Computed values

crystal; symmetry; system; theory; remark; energy of formation [eV]
ScHf2C3; #164; point defect V(Sc)^{0}, 24-atom cell, from the pure elements; PBEsol; -; 8.74
In2AlP3; #164; point defect In(P)^{0} (next to 6 In), 24-atom cell, from the pure elements; PET-MAD-S 1.6 (machine-learned potential); -; 0.96
HfNbC2; #59; point defect V(Nb)^{0}, 32-atom cell, from the pure elements; PET-OMAD-S (machine-learned potential); -; 6.63
Ti5Nb2N7; #12; point defect V(N)^{0} (site 4 of 4), 42-atom cell, from the pure elements; PET-OMat-S (machine-learned potential); -; 2.16
SnGe3; Fmm2; neutral Ge vacancy (next to 3 Ge and 1 Sn), 32-atom cell, Sn-rich; r2SCAN; doubtful: a label or description may not fit the structure that was computed; 1.93
GaAlAs2; #8; point defect V(As)^{0} (site 6 of 8), 32-atom cell, from the pure elements; PBEsol; -; 3.33
Nb2CN; #44; point defect V(C)^{0}, 32-atom cell, from the pure elements; PET-OMat-S (machine-learned potential); -; 1.79
TiSi3O8; C2/m; neutral Ti-on-Si antisite (site 2 of 2), 36-atom cell, from the pure elements; SevenNet-0 (machine-learned potential); -; -1.18
Hf7ZrC8; #123; point defect N(i)^{0}, 32-atom cell, from the pure elements; PBE; doubtful; 2.99
In2ScAlO4; #164; point defect Al(Sc)^{0}, 32-atom cell, from the pure elements; r2SCAN; -; 1.26
TaSnSe4; #164; point defect V(Sn)^{0}, 24-atom cell, from the pure elements; PET-OMAD-S (machine-learned potential); doubtful: it includes the strain energy of another functional's geometry; 3.83
Al3InSb4; #215; point defect V(In)^{0}, 32-atom cell, from the pure elements; MACE-MPA-0 (machine-learned potential); -; 1.41